* amorphous GeO2, reaction Ge-O + HCl → Ge-Cl + H-O of one molecule with one Ge-O bond, at one 1.74 Å bond picked as typical, with the attacked Ge bonded to 4 O, and the leaving O to 2 Ge at an angle of 126° to the bond: r2SCAN+rVV10 (remark: this method missed its lab check on reaction energies; a learned potential made the glass; the attacked bond doesn't fully break) reaction Gibbs energy at 25 °C and 1 bar partial pressure of each gas 1.13 eV, reaction Gibbs energy at 400 °C and 1 bar partial pressure of each gas 1.70 eV, reaction Gibbs energy at 900 °C and 1 bar partial pressure of each gas 2.44 eV
* amorphous MgSiO3, reaction Mg-O + H2 → Mg-H + H-O of one molecule with one Mg-O bond, at one 2.21 Å bond picked as typical, with the attacked Mg bonded to 5 O, and the leaving O to 2 Si and 1 Mg at angles of 90° and 120° to the bond: r2SCAN+rVV10 (remark: this method missed its lab check on reaction energies; a learned potential made the glass; other bonds change too; the search is unsure in glasses with a metal) reaction Gibbs energy at 25 °C and 1 bar partial pressure of each gas 2.04 eV, reaction Gibbs energy at 400 °C and 1 bar partial pressure of each gas 2.53 eV, reaction Gibbs energy at 900 °C and 1 bar partial pressure of each gas 3.18 eV
* organosilicate glass (SiCOH) with CH3/Si = 1 (Si22C22O33H66 model), reaction Si-O + H2S → Si-SH + H-O of one molecule with one Si-O bond, r(Si–O) = 1.65 Å, θ(Si–O–Si) = 128°, one bond selected for low E_product, attacked Si CN = 3 (O) + 1 (C), leaving O CN = 2 (Si): r2SCAN+rVV10 (remark: this method missed its lab check on reaction energies; the glass is a bond-switching model) reaction Gibbs energy at 25 °C and 1 bar partial pressure of each gas 0.65 eV, reaction Gibbs energy at 400 °C and 1 bar partial pressure of each gas 1.24 eV, reaction Gibbs energy at 900 °C and 1 bar partial pressure of each gas 1.97 eV
* amorphous-phase InGaZnO4, reaction Zn-O + CH3OH → Zn-OCH3 + H-O of one molecule with one Zn-O bond, a single bond of length 2.05 Å selected for low TS energy, target Zn bound to 4 O, departing O bound to 2 Ga plus 2 Zn at 99°, 113° and 126° from the bond: r2SCAN+rVV10 (remark: this method missed its lab check on reaction energies; a learned potential made the glass; other bonds change too; the search is unsure in glasses with a metal; the molecule falls apart with no barrier) reaction Gibbs energy at 25 °C and 1 bar partial pressure of each gas 1.25 eV, reaction Gibbs energy at 400 °C and 1 bar partial pressure of each gas 2.01 eV, reaction Gibbs energy at 900 °C and 1 bar partial pressure of each gas 2.99 eV
* amorphous-phase Hf2Si2O5N2, reaction Si-O + HBr → Si-Br + H-O of one molecule with one Si-O bond, at a representative 1.59 Å Si–O bond, attacked Si coordinated by 4 O, leaving O by 1 Si and 1 Hf, Si–O–Hf angle 129°: r2SCAN+rVV10 (remark: this method missed its lab check on reaction energies; a learned potential made the glass; other bonds change too; the search is unsure in glasses with a metal; the molecule splits at another bond first; the attacked bond doesn't fully break) reaction Gibbs energy at 25 °C and 1 bar partial pressure of each gas 1.33 eV, reaction Gibbs energy at 400 °C and 1 bar partial pressure of each gas 1.97 eV, reaction Gibbs energy at 900 °C and 1 bar partial pressure of each gas 2.79 eV
* amorphous-phase La2Si2O7, reaction La-O + HBr → La-Br + H-O of one molecule with one La-O bond, at a representative 2.64 Å La–O bond, with the attacked La coordinated by 8 O, and the leaving O by 1 Si and 3 La at 94°, 98° and 113° to that bond: r2SCAN+rVV10 (remark: this method missed its lab check on reaction energies; a learned potential made the glass; other bonds change too; the search is unsure in glasses with a metal; the molecule falls apart with no barrier; the attacked bond doesn't fully break) reaction Gibbs energy at 25 °C and 1 bar partial pressure of each gas 0.64 eV, reaction Gibbs energy at 400 °C and 1 bar partial pressure of each gas 1.27 eV, reaction Gibbs energy at 900 °C and 1 bar partial pressure of each gas 2.08 eV
* amorphous SiO_x (x = 1.75) in a supercell of composition Si40O70, reaction Si-Si + H2 → Si-H + H-Si of one molecule with one Si-Si bond, for a typical Si–Si bond of 2.35 Å, with 3 O and 1 Si neighbors on the attacked atom and 3 O and 1 Si on the leaving atom, whose other bonds make angles of 105°, 112° and 116° with this bond: r2SCAN+rVV10 (remark: this method missed its lab check on reaction energies; the glass is a bond-switching model) reaction Gibbs energy at 25 °C and 1 bar partial pressure of each gas 0.65 eV, reaction Gibbs energy at 400 °C and 1 bar partial pressure of each gas 1.17 eV, reaction Gibbs energy at 900 °C and 1 bar partial pressure of each gas 1.86 eV
* a-SiCN:H with 21 at.% H (modeled as Si46N32C26H28), reaction Si-H + H2 → Si-H + H2 of one molecule with one Si-H bond, attack at Si with 1 H, 1 N and 2 C nearest neighbors, breaking a typical 1.49 Å bond to H, itself attached to 1 Si: r2SCAN+rVV10 (remark: this method missed its lab check on reaction energies; the glass is a bond-switching model; this glass's gap and easiest reactions may be those of defects; an exchange, so it measures only a rearrangement of the glass) Gibbs free energy of reaction at 25 °C with the byproduct released to the gas phase and each gas at 1 bar 0.00 eV, Gibbs free energy of reaction at 400 °C with the byproduct released to the gas phase and each gas at 1 bar 0.00 eV, Gibbs free energy of reaction at 900 °C with the byproduct released to the gas phase and each gas at 1 bar 0.00 eV